Computed values

- Bi migration in bulk fcc Rh: RPBE (remark: the same calculation in r2SCAN missed its lab check) Em of the Bi–vacancy complex on Rh sites 1.82 eV